AlN(0001), with three F for every four top Al atoms, surface F atom (bonded to Al, and to In of the adsorbate; 0.1 Å below the adsorbate-free surface's top heavy atom) beside intact adsorbed InMe3, coverage 1.00 per nm² by r2SCAN on r2SCAN+rVV10 geometries (remark: the slab has an unscreened polarization field; partly dissociated, with a bond stretched by over 18%; at best metastable, as a reacted form is lower; a bond of the surface opens) => Bader charge of F (ground state) -0.85 e, Bader charge of F (with the core hole, counting its charge) -0.05 e
single-layer MoS2 with an amorphous HfO2 overlayer, Mo atom (bonded to 5 S at 2.36 to 2.39 Å; 2.4 Å from the defect's centre; 3.0 Å into the monolayer MoS2 from the other interface) at an S vacancy (charge 0; 1.5 Å into the monolayer MoS2 from the interface) in a stack by HSE06 on HSE06+D3(BJ) geometries (remark: one small model of the interface) => intrinsic-atomic-orbital (IAO) charge of Mo (ground state) 0.37 e
amorphous In-Ga-O with In:Ga = 1:5, O atom (bonded to 1 In and 2 Ga; 2.96 Å from the defect) at an O vacancy (charge +2; the missing O was bonded to 3 Ga; nearest metals Ga at 2.1 Å, Ga at 2.4 Å, Ga at 3.0 Å, Ga at 3.1 Å and Ga at 3.6 Å) by LAK on r2SCAN geometries (remark: such values missed their lab check; a learned potential made the glass; includes a lasting rearrangement of the glass; the sign means little, as η is near 1) => quadrupole coupling C_Q of ¹⁷O -5.09 MHz
amorphous InGaZnO4 surface model (OH coverage = 6.9 nm⁻²), band of the O-H stretch of weakly hydrogen-bonded OH bonded to Ga and In (one mode per cell) at the reacting site after the step O-Si(SiCl3)Cl2* + H2O → O-Si(SiCl3)Cl(OH)* + HCl (earlier: Si2Cl6 binds at O-H and loses Cl as HCl; SiCl3 = trichlorosilyl), in-plane cell area of 1.2 nm² by GGA-PBEsol (remark: one small patch, and a learned potential made the glass; another conformer than in r2SCAN+rVV10; the product may have lower forms) => mean length of the stretching bonds 0.985 Å